First-principles data

According to HSE06, the point defect Ni_Co (16-fold site) in cubic HfCo5 (F-43m, No. 216) (1 in 20) (remark: doubtful: it includes the strain energy of another functional's geometry) has a ΔE_sub of -0.34 eV.

At the HSE06 level, Te substituting for As in Ba2Ag2AsSb (P-6m2) (1 in 4) shows a calculated maximum gap around the Fermi energy of 0.431 eV and a calculated energy gap between occupied and unoccupied states of 0.000 eV.

According to PET-OMAD-S (machine-learned potential), Sb substituting for Ge (site 2 of 3) in Ti3Nb3Ge4 (C2) (1 in 12) has a ΔE_sub of 1.24 eV.

According to PBEsol, a (101) film of CaCl2 (about 14 Å thick, with I for the outermost Cl) has an EA of 2.66 eV.